First-principles data

At the r²SCAN level, Gd3AlO (space group P-4m2) shows a volume of 21.9 Å³/atom.

According to PET-MAD-S 1.6 (machine-learned potential), VMoSi3Ge (space group Cm) (+4.5% equibiaxial strain in (100), other strain components zero) (remark: without LO-TO splitting) has a top optical phonon of 378 cm-1.

At the r²SCAN level, LaPdP (space group F-43m) shows a hole mass (harmonic mean over directions) of 0.219 m_e.

At the HSE level, AuCuGaAl (space group Cmme) shows a density of states within about 0.2 eV of the Fermi level of 0.233 states/eV per atom.

According to HSE, B2 iron monosilicide (+1% isotropic strain within the (001) plane) has a volume of 10.1 Å³/atom.

According to r²SCAN, Hf4W (space group I4/m) (remark: without LO-TO splitting) has a top optical phonon of 160 cm-1.

According to BEEF-vdW, SrLi2O2 (space group I41/amd) has a lowest optical phonon at the zone centre (negative if imaginary) of -45.01 cm⁻¹.

At the r²SCAN level, PdO2F (space group C2221) shows a density of states within about 0.2 eV of the Fermi level of 0.460 states/eV per atom.

According to MACE-MPA-0 (machine-learned potential), Pt3Au2 (space group R-3m) (+4.5% [11-20]/[0001] shear strain) has a lowest optical phonon at the zone centre (negative if imaginary) of 27.37 cm⁻¹.

At the TASK level, Al2B3N5 (space group R3m) shows a computed smallest direct gap of 5.028 eV.

According to GGA-PBEsol, NbMnRuIr (space group F-43m) (-0.5% isotropic strain within the (111) plane) (remark: without LO-TO splitting) has a top optical phonon of 234 cm-1.

According to GGA-PBEsol, Ag4Si (space group Cmmm) has a density of states within about 0.2 eV of the Fermi level of 0.333 states/eV per atom, a shear modulus (Hill average) of 33.11 GPa, a Young's modulus (Hill average) of 90.16 GPa, a Drude plasma energy (mean over directions) of 7.246 eV, a resistivity times mean free path, ρλ (mean over directions) of 9.985 10⁻¹⁶ Ω m² and a Poisson's ratio (Hill average) of 0.361.